Task: estimate the r2SCAN+rVV10 result for the etch step (*O)Si(OH)3 + H2O(g) → *OH + Si(OH)4(g) (H2O breaking the last Si-O back bond; once the site has reacted with 2 H2O) on amorphous Si2N2O with 1.7 NH2, 3.4 OH and 3.4 NH per nm² (at the Si that starts bonded to O at 1.62, O at 1.63, O at 1.63 and O at 1.68 Å, whose 1.68 Å bond breaks, 1.18 nm² cell) (remark: one patch of a glass that a learned potential made; one site of one small amorphous model; the surface is metastable, as it has a lower form; so low a frequency is only rough).
Answer: lower limit of the transition-state imaginary vibrational frequency 181 cm-1

Task: estimate the DFT (r2SCAN) result for an antimony-for-barium substitution in rhombohedral TiBaO3 (R3m).
Answer: antimony Bader net charge at a total defect charge of +3 2.76 e and antimony Bader net charge at a total defect charge of +1 1.96 e

Task: estimate the ωB97M-V//ωB97X-D3(BJ) result for gaseous CoCp(CO)(N2) (name: carbonyl(cyclopentadienyl)(dinitrogen)cobalt) (remark: not checked against measurements; spin-contaminated).
Answer: anion vertical detachment energy (anion consists of loosely bound fragments) 1.36 eV

Task: estimate the transition-state theory with Eckart tunneling on ωB97M-V//ωB97X-D3(BJ) result for the gas-phase conversion of VCl4 to VCl3I via protonolysis by HI with release of HCl (remark: this method missed its lab check on rates).
Answer: base-10 logarithm of the high-pressure-limit probability of reaction per collision at 100 °C -14.0, base-10 logarithm of the high-pressure-limit probability of reaction per collision at 200 °C -11.8, base-10 logarithm of the high-pressure-limit probability of reaction per collision at 300 °C -10.3 and base-10 logarithm of the high-pressure-limit probability of reaction per collision at 400 °C -9.2

Task: estimate the optB88-vdW//rev-vdW-DF2 result for the reaction Cu(hfac)2(g) + 8 HCHO(g) → Cu(s) + 3 C2H2(g) + 12 CO(g) + 12 HF(g) (hfac: hexafluoroacetylacetonate) (remark: this method missed its lab check, putting depositions too far uphill).
Answer: electronic energy of reaction 6.83 eV, reaction free energy ΔG(T = 200 °C, pi = 1 bar for each gas) -7.39 eV, reaction free energy ΔG(T = 300 °C, pi = 1 bar for each gas) -10.14 eV and reaction free energy ΔG(T = 400 °C, pi = 1 bar for each gas) -12.88 eV

Task: estimate the DFT (r2SCAN) result for C on O's site next to Ca on Al's site in alpha-Al2O3 (R-3c) (in its lowest form at each charge) (remark: its two charges lie on unlike sites or axes; not checked against measurements).
Answer: (+/-) charge transition level above the VBM 2.96 eV, linear pressure coefficient of ε(+1/-1) − E_VBM -3 meV/GPa and pressure dependence of the (+1/-1) level depth below EC, d(EC − ET)/dP 52 meV/GPa

Q: What does LAK on r2SCAN geometries give for an O atom (bonded to 1 Ga and 2 Zn; 3.77 Å from the defect) at interstitial H (charge +1; as a hydroxyl; nearest metals Ga at 2.4 Å, Zn at 2.4 Å, Zn at 2.5 Å, Ga at 2.6 Å and Zn at 2.7 Å) in amorphous Ga-Zn-O with Ga:Zn = 1:5 (remark: such values missed their lab check; a learned potential made the glass)?
A: The ¹⁷O QCC (C_Q) is 3.91 MHz.

Q: What does RPBE give for a lone W adatom on an Cr-doped W(110) surface (1/4 of top-layer sites substituted) (remark: the same calculation in r2SCAN+rVV10 missed its lab check on metal adatoms; the slab's magnetism may be an artefact; the added element's arrangement is assumed)?
A: The adatom adsorption energy E_ads (gas-phase atom as zero, negative if bound) is -6.749 eV.

Q: What does HSE06-D3(BJ)//r2SCAN+rVV10 give for the etch step (*N)TiF3 + HCl(g) → *NH + TiClF3(g) (HCl breaking the last Ti-N back bond; once the site has reacted with 2 HF; Ti in place of the reacting Si atom; the site also has a dative bond to *NH; the site also has a dative bond to *NH2) on β-Si3N4(0001) with NH2 and NH coverages of 6.0 and 6.0 nm⁻² (1.50 nm² supercell) (remark: r2SCAN+rVV10 missed its lab check on barriers; a higher saddle may lie on the way; a lower path may exist; a proton is already shared or passed in the adsorbed state; the reference surface relaxed to a lower form)?
A: The Ea (from the adsorbed state) is 4.33 eV.

Task: estimate the DFT (r2SCAN) result for SiC(100) surface (F-43m) (slab thickness 19.6 Å, cut between planes spaced 1.09 Å, one surface Si-terminated and the opposite C-terminated, 4.35 Å × 4.35 Å reconstructed cell) (remark: may depend on the slab's thickness; may be a surface state).
Answer: IP (Si termination) 5.59 eV and IP (C termination) 5.70 eV

Q: What does RPBE//r2SCAN+rVV10 give for the reaction N(surface) + 2 H2O(g) → 2 O(surface) + NH3(g) + 1/2 H2(g) on initially bare ZrN(100) with 9.5 N per nm² removed and 2 O put in place of each (surface unit cell of 0.84 nm²) (remark: not checked against measurements; a rebuilt layer, which a real surface needn't reach; the slab may be too thin)?
A: The average ΔE of reaction over the coverage range from zero to the present coverage is -2.54 eV and the interval-averaged reaction energy (coverage from 7.2/nm² to the current coverage) is -2.66 eV.

Task: estimate the PBEsol on HSE06 geometries result for a defect pair of a germanium-for-aluminum substitution and an oxygen-for-nitrogen substitution in wurtzite AlN (q = -1, S = 1/2, approximately C1 symmetry) (remark: this charge is never the stable one).
Answer: spin population summed over all Al atoms 0.32 electrons, spin population summed over all Ge atoms 0.31 electrons, spin population summed over all N atoms 0.34 electrons and spin population summed over all O atoms 0.03 electrons

Task: estimate the r2SCAN+rVV10 on rev-vdW-DF2 geometries result for an ordered monolayer of the thiol C12H10S (R-SH → RS* + H*, R = biphenyl-4-yl, H* on a surface anion) on bare wurtzite ZnO(10-10) (2.98 molecules per nm², 1 per cell) (remark: not checked against measurements).
Answer: monolayer formation energy per molecule from the uncoated substrate and the vapor (negative values favorable) -2.86 eV

Q: What does r2SCAN on HSE06 geometries give for Al on Zr's site next to N on O's site in HfZrO4 (Pc) (polar orthorhombic phase, Hf and Zr in alternate (001) planes, charge -1, spin 1/2, on the O site with 1 Hf and 2 Zr at a mean 2.11 Å, about C1 symmetry, nucleus: Zr with 6 O at 2.02 to 2.35 Å and 1 N at 2.25 Å, 2.25 Å from the atom with the most spin) (remark: the isotropic part is numerically unsure by about 3 MHz; the isotropic part lacks core polarization; in a test radical the isotropic part was over 25% off the all-electron value)?
A: The ⁹¹Zr isotropic hyperfine coupling constant is 11.3 MHz.

Q: What does r2SCAN molecular dynamics give for the recoil ejection of O from the surface of rearranged form of fluorinated β-Ga2O3(010), with terminal F and bridging F (kick 50° from the outward normal at a random open azimuth to the O atom, which has 3 O-Ga bonds to the surface and lies 1.75 Å below the highest atom, 1.37 nm² cell at 0 K) (remark: not checked against measurements; it passes close to another atom)?
A: The recoil energy threshold is 11.8 eV and the threshold recoil energy divided by the unrelaxed removal energy is 1.48.

Task: estimate the DFT (r2SCAN) result for a defect pair of an iron-for-gallium substitution and a gallium vacancy in hexagonal GaN (total spin moment of 6 μB in the -2 charge state and 5 μB in the -3 charge state, with a metastable structure in the -3 charge state) (remark: the spin is unsure; a lower electronic state was found; such values missed their lab check).
Answer: luminescence band width at 0 K for capture of a hole by the defect with charge -3 0.30 eV